DFT (r2SCAN) predicts that a (11-20) surface slab of Gd2O3 (about 7 Å thick, with La for the outermost Gd) has a magnetic moment of 1.40 Bohr magnetons per atom. DFT (r2SCAN) gives Co3NiCu2 (space group P-6m2) a magnetic moment of 0.96 Bohr magnetons per atom. DFT (LDA) gives a (10-10)-oriented surface of FeCo3Ni8 (space group P-31m) (11.0 Å film) a magnetic moment of 1.05 Bohr magnetons per atom. MS-B86bl gives a (100)-oriented surface of NaNiO2 (space group Pmmn) (8.4 Å film) a magnetic moment of 0.38 Bohr magnetons per atom. DFT-PBEsol gives TiPd3Zn2 (space group P4/mmm) a magnetic moment of 0.04 Bohr magnetons per atom. DFT-PBEsol gives a (010)-oriented surface of TiVO4 (space group P21/m) (3.7 Å film) a magnetic moment of 0.17 Bohr magnetons per atom. PBEsol+SOC gives ScURe4 (space group P63mc) (remark: doubtful) a magnetic moment of 0.08 Bohr magnetons per atom. r2SCAN+rVV10 predicts that ZnVO3 (space group Cmcm) has a magnetic moment of 0.20 Bohr magnetons per atom. HISS predicts that a (100)-oriented surface of Mg2V3O8 (space group C2/m) (4.9 Å film) has a magnetic moment of 0.23 Bohr magnetons per atom. r2SCAN+rVV10 gives the (10-10) surface of Fe3Al2Si (space group P63/mmc) (8.3 Å film) a magnetic moment of 1.06 Bohr magnetons per atom. hybrid DFT (HSE06) gives a (001) surface slab of Fe2Pt (about 11 Å thick, with Cu for the outermost Fe) a magnetic moment of 1.72 Bohr magnetons per atom. DFT (r2SCAN) predicts that a (100)-oriented surface of Np2Ni2In (space group P4/mbm) (3.5 Å film) (remark: not the ground state) has a magnetic moment of 1.72 Bohr magnetons per atom. DFT (r2SCAN) gives a (11-20) film of MnCuGa (about 8 Å thick) a magnetic moment of 1.23 Bohr magnetons per atom. DFT-PBEsol predicts that a (110)-oriented surface of L10 CoNi (space group P4/mmm) (10.3 Å film) has a magnetic moment of 1.22 Bohr magnetons per atom. DFT-PBEsol gives a (110)-oriented surface of MgMnAu2 (space group P4/mmm) (6.8 Å film) a magnetic moment of 1.07 Bohr magnetons per atom. AM05 predicts that Fe6PtNi2 (space group C2/m) has a magnetic moment of 1.89 Bohr magnetons per atom.